Crystal, Space group, Case, Theory, Remark, Result
ordered HfTa0.5Nb0.5C2, I4/mmm, "Cl dopant on a C site (Cl_C) (next to 4 Hf, 1 Nb and 1 Ta), 1 in 16", MACE-MPA-0 (machine-learned potential), -, substitution energy 1.97 eV
TiPd5Si, P4/mmm, "neutral Pd-on-Ti antisite (Pd_Ti), 28-atom cell", HSE06, -, DOS within ~0.4 eV of EF 0.244 states/eV per atom
Ca4Zn4As3PH4, Cm, -, PET-OMat-S (machine-learned potential), -, K0 54 GPa
BaSr2Fe2O6, I4/mmm, "(101) slab, 11.3 Å film", LDA, not the ground state; doubtful: it includes the strain energy of another functional's geometry, surface energy per unit area 1.11 J/m²
MgZn2O3, -, "slab model of the (10-10) surface, about 10 Å thick ({211} on the underlying cubic axes)", HSE06+D3(BJ), -, computed energy band gap 1.06 eV
NpAsTe, P4/nmm, -, HSE06, -, DOS within ~0.2 eV of EF 0.596 states/eV per atom; degree of spin polarisation around EF 75.99 %; maximum local spin moment 3.308 μB
SrSnS2F, P4/nmm, "neutral Sn vacancy, 40-atom cell, from the pure elements", HSE06, doubtful: it includes the strain energy of another functional's geometry, energy of formation 2.60 eV
CuTa2O6, P-1, "(001) surface, 11.9 Å film", HSE12s, not the ground state, E_vac − E_CBM 1.88 eV